We ran r²SCAN with HSE06 band edges on the Co interstitial in zinc-blende boron phosphide (remark: a lower state may be missing; less sure for a partly filled d or f shell) and found that its (0/1+) level relative to the valence band maximum is 0.97 eV, its (0/1+) level's depth below the conduction band minimum is 0.99 eV, its (1−/0) level relative to the valence band maximum is 1.53 eV and its (1−/0) level's depth below the conduction band minimum is 0.43 eV. We ran DFT-HSE06 on the Se adatom on the S side of free-standing monolayer Janus 2H-MoSSe (remark: not checked against measurements) and found that its E^f[X^0] with μ_Se fixed at bulk elemental Se is 1.22 eV. When Mo self-diffusion along the Σ17 (530)[001] symmetric tilt grain boundary in bcc Mo is calculated with RPBE (remark: the same calculation in r2SCAN missed its lab check; may depend on the cell's width), the E_m(Mo_i) along [3-50], self-interstitial is 1.21 eV. We ran DFT-r2SCAN on the H-C pair (H_i–C_O) in m-hafnium oxide (4-fold Hf-coordinated O site, mean distance 2.20 Å, total magnetic moment 1 μB for q = -2 and 0 μB for q = -3) (remark: one charge is never the lowest (negative U); the pair isn't bound at some charges; the host also self-traps holes; such values missed their lab check) and found that its emission bandwidth at 0 K for hole capture by a center of charge -3 is 0.47 eV. When the reaction Ni(iPr-amd)2(g) + 2 SiH4(g) → NiSi2(s) + 2 CH3CH(CH3)NCCH2(g) + 2 CH3CN(g) + C2H2(g) + 8 H2(g) (iPr-amd: N,N'-diisopropylacetamidinate) is calculated with RPBE//rev-vdW-DF2 (remark: this method missed its lab check, putting depositions too far uphill), the ZPE-uncorrected reaction energy (electronic energies only) is 5.58 eV, the Δ_rG at 200 °C, p_i = 1 bar for every gas is -2.71 eV, the Δ_rG at 300 °C, p_i = 1 bar for every gas is -4.14 eV and the Δ_rG at 400 °C, p_i = 1 bar for every gas is -5.59 eV. When the reaction O-H* + HfCpCl3 → O-HfCl3* + CpH (HfCpCl3 = trichloro(cyclopentadienyl)hafnium) at a full inhibitor layer of acetic acid (bound by AcOH + OH* → C2H3O2* + H2O; 3.4 per nm²), less one molecule per cell, on amorphous SiO2 surface bearing 4.1 OH groups per nm² (cell footprint 1.45 nm², gas pressure set to 10 Pa) is calculated with transition-state theory on optB88-vdW//r²SCAN+rVV10 (remark: not checked against measurements; one patch of a glass that a learned potential made; the slab has a lower form; with estimated vibrations), the lg(r_net / s⁻¹) per site, competing pathways excluded, T = 150 °C is -5.9, the lg(r_net / s⁻¹) per site, competing pathways excluded, T = 250 °C is -5.2 and the lg(r_net / s⁻¹) per site, competing pathways excluded, T = 350 °C is -4.8. We ran PBEsol ΔSCF on r²SCAN+rVV10 geometries on an F atom (bonded to Mo; F-Mo 1.83 Å; one of 3 alike) of intact adsorbed MoF6 on pristine (0001) facet of α-phase Al2O3 (0.73 nm⁻² coverage) (remark: not checked against measurements; partly dissociated, with a bond stretched by over 18%; at best metastable, as a reacted form is lower; a bond of the surface opens; less sure, as electrons probably drifted into a level that the hole pulls down) and found that its F 1s binding energy shift relative to F bonded to Mo in gas-phase MoF6 is -2.64 eV. We ran transition-state theory on HSE06-D3(BJ)//r²SCAN+rVV10 on the reaction N-H* + HfCp(NMe2)3 → N-Hf(C5H5)(NMe2)2* + HNMe2 (HfCp(NMe2)3 = (cyclopentadienyl)tris(dimethylamido)hafnium) at a full inhibitor layer of benzotriazole (bound by benzotriazole + NH2* → C6H4N3* + NH3; 3.4 per nm²) on amorphous Si3N4 with 4.3 NH2 and 4.3 NH per 100 Å² of surface (cell footprint 1.16 nm², gas pressure set to 10 Pa) (remark: not checked against measurements; from a constrained structure, not a true saddle; its edge-sharing tetrahedra may be unusually reactive; one patch of a glass that a learned potential made; the final products' energy is unknown; the slab has a lower form; with estimated vibrations) and found that its lg(r_net / s⁻¹) per site, competing pathways excluded, T = 150 °C is -63.9, its lg(r_net / s⁻¹) per site, competing pathways excluded, T = 250 °C is -52.5 and its lg(r_net / s⁻¹) per site, competing pathways excluded, T = 350 °C is -44.7. We ran B2GP-PLYP-D3(BJ)//ωB97X-D3(BJ) on the reaction RuCl2(OH)(g) + e⁻ → RuCl2⁻(g) + OH(g) (remark: not checked against measurements; a ground state's spin is unsure) and found that its 0 K thermochemical limit for the reaction is -0.20 eV. We ran r²SCAN+rVV10 on a gain peak (mostly the O-H stretch of OH bonded to Si) in the infrared difference spectrum (after less before, reacting groups only, field normal to the surface, 20 cm-1 line width) of the step O-H* + HfCl4 → O-HfCl3* + HCl on Si(100)-(2×1), with one OH and one H on each dimer, and every OH on the same side of the row (1.2 nm² cell) (remark: the product may have lower forms) and found that its harmonic frequency ω is 3803 cm⁻¹. When an O atom (bonded to 1 In and 3 Zn; to 1 In and 4 Zn without the defect; 1.92 Å from the defect) at an O vacancy (charge +2; the missing O was bonded to 4 Zn; nearest metals Zn at 1.9 Å, Zn at 2.0 Å, Zn at 2.1 Å, Zn at 2.5 Å and Zn at 2.9 Å) in In-Zn-O in the amorphous phase (In:Zn at. ratio 1:5) is calculated with LAK on r²SCAN geometries (remark: such values missed their lab check; a learned potential made the glass; the sign means little, as η is near 1), the ¹⁷O quadrupole coupling C_Q (eQV_zz/h) is 1.65 MHz. We ran DFT-r2SCAN on the asymmetric 35.4° grain boundary (1 -4 1)/(-11 -4 5) (Σ27) in L12 Al3Li and found that its largest Voronoi-vertex distance to the nearest nucleus is 2.27 angstrom. We ran ωB97M-V//ωB97X-D3(BJ) on the gas-phase dissociative electron attachment e⁻ + TaCl3(OtBu) → TaCl3⁻ + OtBu (remark: not checked against measurements; a ground state's spin is unsure) and found that its 0 K thermochemical limit for the reaction is 3.35 eV. When I in place of one Si atom in the top plane of the Si-terminated MnP-type RhSi(011) surface (iodine atom shifts off its nominal site on relaxing, crystal axes b < a < c) is calculated with BEEF-vdW on rescaled rev-vdW-DF2 geometries (remark: the same calculation in rev-vdW-DF2 missed its lab check on pure metals; reference state: a whole plane shifted sideways, so it may depend on the slab's size), the segregation energy relative to the equivalent site 4.2 Å below the surface (negative if this site is favored) is -3.40 eV. We ran DFT-r2SCAN on an O vacancy near the interface of amorphous HfO2 on amorphous InGaZnO4 (1.1 Å into the amorphous HfO2 from interface 1, total charge +2, reaction: H in the O vacancy + H on a nearby anion → the vacancy + H2) (remark: one path at one site in one model; only H's modes are counted; not checked against measurements) and found that its ZPE(TS) − ZPE(initial state), H isotope is -0.089 eV, its ΔE_ZPE‡ (forward, D) is -0.063 eV, its zero-point vibrational energy correction to the reverse activation barrier, ordinary hydrogen (¹H) is -0.050 eV, its ZPE(transition state) − ZPE(final state) for deuterium is -0.036 eV, its reaction-energy shift from zero-point motion for ¹H is -0.039 eV and its difference in zero-point energy between products and reactants, with deuterium is -0.027 eV. When tetragonal (P42/nmc) HfO2 with Y on 6.25% of the cation sites and compensating vacancies on 1.56% of the O sites, with the dopants filling adjacent cation planes in turn, normal to the polar phase's c axis (stress-free, Hf30Y2O63 cell) is calculated with r²SCAN+rVV10, the V per cation is 33.18 Å3.